Simulation summary

r2SCAN+rVV10 gives a C atom (in CH3; bonded to 3 H, and to 3 Ru of the surface) of reacted SiMe3(NHSiMe3) (split into C5H16NSi2 (on Ru) and CH3 (on Ru)) on clean Ru(0001) surface (areal coverage of 0.99 per square nanometer) (remark: other products may be lower) a C-H bond length (min) of 1.09 Å, a maximum C–H bond length of 1.17 Å, a length of the shortest bond from carbon to surface ruthenium of 2.18 Å, a length of the longest bond from carbon to surface ruthenium of 2.36 Å and a height z (z = 0 at the top heavy atom of the adsorbate-free surface) of 1.7 Å.
r2SCAN+rVV10 gives a C atom (in C4H11O2Si; bonded to 2 H and 2 C) of the adsorbed product of the step O-Si(nPr)(OMe)2* + H2O → O-Si(nPr)(OH)(OMe)* + MeOH (earlier: Si(nPr)(OMe)3 binds at O-H and loses OMe as MeOH) on amorphous SiO2 with 4.1 OH groups/nm² (areal coverage of 0.69 per square nanometer) (remark: one small patch, and a learned potential made the glass; the surface is metastable, as it has a lower form; the product may have lower forms) a C-H bond length (min) of 1.09 Å, a maximum C–H bond length of 1.10 Å, a shortest C–C bond length of 1.52 Å, a maximum C–C bond length of 1.54 Å and a height z (z = 0 at the top heavy atom of the adsorbate-free surface) of -0.6 Å.